{"formula": "fluorinated monoclinic ZrO2(-111), with 18.0 F per nm²", "case": "etch step HBr(g) → Br (on 1 Zr) + H (on 1 O), with the surface's Zr-F and Zr-F formed, and O-Zr and Zr-F parted (HBr splitting its H-Br bond, starting over Zr and O), cell area 1.33 nm²", "xc": "RPBE//r2SCAN+rVV10", "remark": "not checked against measurements; the surface is metastable, as it has a lower form", "adsorption energy before reaction (negative if bound) [eV]": 0.25, "reaction energy (from the separated reactants to the product) [eV]": 1.46}
{"formula": "Ni2Al3(10-11), Al-terminated: cyclo[C(CH)CCCHCH]* → CHC(C)CHCHC*", "xc": "RPBE//rev-vdW-DF2", "remark": "not checked against measurements", "reaction energy (each species adsorbed separately) [eV]": 0.51}
{"formula": "rutile SnO2", "sg": "P42/mnm", "case": "Y substituting for Sn, charge +1, spin 1, about C2v symmetry, nucleus: Sn with 6 O at 2.06 to 2.07 Å, 3.7 Å from the atom with the most spin, mean of 2 alike", "xc": "HSE06", "remark": "the isotropic part lacks core polarization", "isotropic ¹¹⁹Sn hyperfine coupling a [MHz]": 6.17, "axial ¹¹⁹Sn hyperfine coupling b (A∥ = a + 2b) [MHz]": -0.24}
{"formula": "cyclo[CCH2CH2CHCHCH2CH2CH]* → cyclo[CCCH2CH2CHCHCH2CH2]* + H* on Ir(100)", "xc": "rev-vdW-DF2", "remark": "not checked against measurements", "reaction energy (each species adsorbed separately) [eV]": -0.80}
{"formula": "α-SnO", "sg": "P4/nmm", "case": "Y substituting for Sn next to Y substituting for Sn, in the q = +2 charge state", "xc": "r2SCAN", "remark": "such values missed their lab check, which had only other elements", "initial-state Sn 3d binding-energy shift from the perfect crystal (one atom 1.7 Å from the defect's centre) [eV]": 0.27, "initial-state Sn 3d binding-energy shift from the perfect crystal (one atom 3.5 Å from the defect's centre) [eV]": 0.49, "initial-state Sn 3d binding-energy shift from the perfect crystal (one atom 3.9 Å from the defect's centre) [eV]": 0.43, "initial-state Sn 3d binding-energy shift from the perfect crystal (one atom 4.7 Å from the defect's centre) [eV]": 0.44, "initial-state Sn 3d binding-energy shift from the perfect crystal (one atom 5.5 Å from the defect's centre) [eV]": 0.40}
{"formula": "amorphous oxide of Ga and Zn in the atomic ratio 1:5", "case": "O atom (bonded to 1 Ga and 2 Zn at 1.87 to 2.00 Å), defect-free, melt-quenched sample 5", "xc": "r2SCAN", "remark": "such values missed their lab check; a learned potential made the glass", "quadrupole coupling C_Q of ¹⁷O [MHz]": 5.04, "field-gradient asymmetry η": 0.31}
{"formula": "the aqueous oxidation of the Si-Si bond of SiF3-SiH2BH3⁻ (a cluster model of boron-doped silicon) by H2O2", "case": "3 further explicit waters, etchant at 1 mol/L, multistep oxidation", "xc": "PBE0-D3(BJ)/SMD//B3LYP-D4", "remark": "this method missed its lab check; the change with temperature is unreliable", "log10 of the Eyring rate per bond in s⁻¹ (80 °C, 1 mol/L of etchant)": 0.1}
{"formula": "alpha-GaN", "case": "Pb substituting for Ga, in the q = +1 charge state", "xc": "r2SCAN", "remark": "such values missed their lab check", "initial-state N 1s binding-energy shift from the perfect crystal (mean over 4 atoms 2.1 Å from the defect's centre) [eV]": 0.88, "initial-state N 1s binding-energy shift from the perfect crystal (one atom 3.2 Å from the defect's centre) [eV]": 0.55}
{"formula": "interstitial H atom near the interface of a GeO2 layer on Ge(110)", "case": "1.3 Å into the amorphous GeO2 from interface 2, bonded to 1 O at charge +1, bonded to 1 O at charge -1, Fermi level at the VBM of Ge, against H2 molecules", "xc": "r2SCAN", "remark": "one site in one model; the H stays a proton, with its electrons on the stack's own atoms; its depth differs with its charge; not checked against measurements", "formation energy (charge -1) [eV]": 1.03}
{"formula": "o-HfO2", "sg": "Pca21", "case": "N substituting for O next to N substituting for O, net charge -1, electron spin 1/2, host O sites with 3 bonds to Hf averaging 2.10 Å and 4 averaging 2.18 Å, symmetry close to C1", "xc": "DD-PBE0 on HSE06 geometries", "remark": "this charge is never the stable one; the electron may be partly the host's own", "net spin on all the Hf atoms [electrons]": -0.01, "net spin on all the N atoms [electrons]": 0.87, "net spin on all the O atoms [electrons]": 0.14}
{"formula": "a-InGaZnO (In:Ga:Zn = 3:1:1)", "case": "O atom (bonded to 1 In and 2 Ga at 1.82 to 2.25 Å), defect-free, melt-quenched sample 7", "xc": "r2SCAN", "remark": "such values missed their lab check; a learned potential made the glass", "quadrupole coupling C_Q of ¹⁷O [MHz]": 3.94, "field-gradient asymmetry η": 0.63}
{"formula": "polar Pca2₁ phase of Hf0.5Zr0.5O2 with 6.25 cat.% Al and 6.25 cat.% Ta", "case": "0% biaxial strain relative to the polar phase's (001) plane, lowest-energy orientation for this phase, one Hf14Zr14Al2Ta2O64 SQS cell", "xc": "r2SCAN+rVV10", "volume per cation site [Å³]": 33.07, "mean in-plane stress (positive if tensile) [GPa]": 0.0}